Computed values

* Sr3Ca3HfO8 [C2/m], uniaxial strain ∥ [001]: +1%: r2SCAN meta-GGA volume 16.1 Å³/atom